Calculations on a nitrogen-site vacancy in GaN (charge +2, spin 1/2, about C3v symmetry, nucleus: Ga with 4 N at 1.94 to 1.95 Å, 3.25 Å from the atom with the most spin) with DFT-HSE06 (remark: this charge is never the stable one) yield a nuclear quadrupole coupling constant (NQCC) of gallium-69 of -4.86 MHz, a η of 0.00, a spin density integrated over the atom's Voronoi cell of 0.003 electrons, a s contribution to the site's PAW-sphere spin magnetisation of 0.001 electrons and an atomic p spin population ρ$_p$ (PAW sphere) of -0.001 electrons.